Calculated properties

the reactant complex of the gas-phase ligand exchange ScHCl2 + SiH4 → ScH2Cl + SiH3Cl, singlet | ωB97X-D3(BJ) | entropy change from the isolated reactants at 298 K and 1 bar: -118.1 J/(mol K) | d(Sc–Si) of the additional bond between the reactants: 3.05 Å | order of the additional scandium-silicon bond between the two reacting species from Mayer analysis: 0.23 | net charge of the first reactant fragment from Hirshfeld population analysis: -0.17 e
a-Ga-Zn-O (cation ratio Ga:Zn = 5:1), Ga atom (bonded to 5 O; 3.49 Å from the defect) at interstitial H (charge -1; as H on metal; nearest metals Zn at 1.7 Å, Ga at 1.7 Å, Zn at 2.8 Å, Ga at 3.1 Å and Ga at 3.1 Å) | r2SCAN (remark: not checked against measurements; a learned potential made the glass; usually not the lowest form at this charge; without the cell's charged background, about 0.2 eV higher per unit of positive charge; with the core hole its sign may differ) | initial-state Ga 1s core-level shift (CLS) from the mean Ga binding energy in the defect-free film: -0.26 eV | initial-state contribution to the Ga 1s binding energy shift, referenced to the same atom with no defect present: -0.31 eV
ordered Ga0.125Al0.875N (space group No. 8), Er-for-Al substitution, ordered compound, not a random alloy, Wyckoff site 2a, 4 × N at d_avg = 1.90 Å | HSE06 (remark: this charge state isn't settled) | minimum Er–N interatomic distance in charge state 0: 2.16 Å | Er displacement from the ideal lattice site, charge state 0: 0.05 Å
(0001) face of β-Si3N4 carrying 6.0 Si–H and 6.0 NH per nm², etch step (*N)2(*NH)SiH + HF(g) + H2O(g) → (*N)(*NH)SiHF + *NH + H2O(g) (HF breaking the Si-N back bond (to *N), with H2O as the proton's relay), cell area 1.50 nm² | rev-vdW-DF2//r2SCAN+rVV10 (remark: not checked against measurements; a better way to the gas may need less) | desorption energy of the gas-phase product: 0.28 eV
aqueous [Ag(C2O4)2]³⁻ ion, roughly T-shaped, singlet, ligand bound by 3 carboxyl O; ligand, in any protonation state: oxalate | ωB97M-V/SMD//B3LYP-D4 with no outer waters | Ag IAO atomic charge: 0.70 e | mean intrinsic atomic orbital charge per oxalate ligand: -1.85 e
CH4 adsorbed on Al/Sc-terminated Al3Sc(111) precovered with 8.6 CH3 per nm², 1.16 nm² cell | RPBE//rev-vdW-DF2 (remark: the same calculation in rev-vdW-DF2 missed its lab check on clean surfaces) | energy of adsorption (negative = exothermic): 0.11 eV | adsorption energy penalty vs. the clean surface (positive = weaker binding): 0.01 eV
zinc blende gallium(III) antimonide (space group No. 216), Al in an interstitial position, N_defect = 1e20 cm^-3, charge state +1, free-carrier scattering omitted | PBEsol (partly with r2SCAN force constants) + T-matrix and Boltzmann transport (remark: the same calculation in r2SCAN missed its lab check on dopants that give free carriers; the defect's scattering is probably a little low; from a small supercell, whose images affect the defect strongly; the host's gap nearly or wholly closes in this functional) | phonon thermal conductivity at room temperature including only the defect's force-constant perturbation and not its mass: 19.1 W m⁻¹ K⁻¹
HfO2(001) (monoclinic, aminated, 3.8 bridging NH2 + 3.8 bridging OH per nm²), O atom (bonded to C, and to Hf of the surface; accepting an H bond from N) of intact adsorbed HCOOH, surface coverage 0.95 nm⁻² | r2SCAN ΔSCF on r2SCAN+rVV10 geometries (remark: not checked against measurements; the surface is metastable, as it has a lower form; at best metastable, as a reacted form is lower) | initial-state contribution to the O 1s core-level shift relative to O bonded to C in gas-phase HCOOH: 0.69 eV
Ti2AlN (space group No. 194), Re diffusion by exchange with a vacancy, on the Al sublattice, in a pair with one Al vacancy | PBEsol on r2SCAN geometries (remark: not checked against measurements; activation energies built on it missed their lab check) | in-plane migration barrier, (001) plane: 1.09 eV | maximum saddle-point energy of the dopant-moving jumps, with the lowest dopant–vacancy pair as zero: 1.09 eV
single Cd atom on freestanding 1H-MoSe2 monolayer with one Se vacancy in the top Se layer, adsorbed from above | r2SCAN+rVV10 | net atomic charge of Cd from Bader analysis: 0.40 e | μ_Cd (Hirshfeld): 0.12 Bohr magnetons | total magnetic moment: 2 Bohr magnetons | closest Cd–Mo distance: 2.83 Å
initially bare TiN(100), then modified (N replaced by 2 O: 5.6 per nm²), recoil ejection of TiO from the surface, kick along the outward normal to the group TiO as a whole with ligands that it shared with its neighbours, which has 3 Ti-N, 2 Ti-O and 1 O-Ti bonds to the surface and whose Ti lies 1.77 Å below the highest atom, 0.71 nm² cell at 0 K, one trajectory after a recoil of 13.95 eV | r2SCAN molecular dynamics | TiO height at 75.96 fs relative to its initial position: 3.52 Å | TiO height at 91.12 fs relative to its initial position: 4.03 Å | TiO height at 107.36 fs relative to its initial position: 4.55 Å | TiO height at 123.4 fs relative to its initial position: 5.02 Å | TiO height at 142.74 fs relative to its initial position: 5.55 Å | TiO height at 161.24 fs relative to its initial position: 6.04 Å
W diffusion along the Σ9 (114)[1-10] symmetric tilt grain boundary in bcc Mo | RPBE (remark: the same calculation in r2SCAN missed its lab check) | migration barrier of the W_Mo–V_Mo complex in the [1-10] direction: 1.30 eV | migration barrier of the W_Mo–V_Mo complex in the [22-1] direction: 1.30 eV | E_m of the W interstitial/interstitialcy along [1-10]: 0.98 eV | E_m of the W interstitial/interstitialcy along [22-1]: 1.07 eV
Si(100)-2×1 with the dangling bond of every dimer atom saturated by one Cl, etch step (*Si)2(*SiCl)SiCl + HCl(g) → (*Si)2SiCl2 + *SiHCl (HCl breaking the Si-Si dimer bond; doped with As; As in place of a subsurface Si, two bonds from the site), cell area 1.18 nm² | RPBE//r2SCAN+rVV10 (remark: not checked against measurements; a state is metallic, and so sensitive to the k-mesh; for very heavy doping, and the dopant's effect is uncertain by about 0.1 eV) | E(product) − E(separated reactants): 0.91 eV
(101) face of α-cristobalite (SiO2) bearing 4.9 single silanols (≡Si–OH) per square nanometre, reaction Mg-O-H* + SiH3(NiPr2) → Mg-O-SiH3* + HNiPr2 (next cycle's ligand exchange; following O-H* + MgCp2 → O-Mg(C5H5)* + CpH and then O-Mg(C5H5)* + H2O → O-Mg(OH)* + CpH; the grafted Mg is bonded to two O and one OH of the surface), cell area 1.63 nm² | transition-state theory on r2SCAN+rVV10 (remark: this method missed its lab check on barriers; a higher saddle may lie on the way; the reference surface relaxed to a lower form; the starting fragment isn't quite the equation's; the surface rearranged as it relaxed) | common logarithm of the rate coefficient in s⁻¹ for reaction from the adsorbed state at T = 100 °C: 4.0 | common logarithm of the rate coefficient in s⁻¹ for reaction from the adsorbed state at T = 200 °C: 5.7 | common logarithm of the rate coefficient in s⁻¹ for reaction from the adsorbed state at T = 300 °C: 6.8 | common logarithm of the rate coefficient in s⁻¹ for reaction from the adsorbed state at T = 400 °C: 7.6
Ta (space group Im-3m), in shear on (123) along [-1-11], other stresses relaxed | r2SCAN | minimum eigenvalue of the acoustic tensor at 10.5% shear strain: 27.8 GPa | minimum eigenvalue of the acoustic tensor at 14% shear strain: 16.6 GPa
germanium diffusion along the Σ11 (113)[1-10] symmetric tilt grain boundary in face-centered cubic iridium | r2SCAN (remark: this method missed its lab check) | energy of substitutional Ge above the most favourable Ge configuration there: 0.00 eV | excess energy of the Ge_Ir–V_Ir defect complex over the most favorable Ge state there: 1.00 eV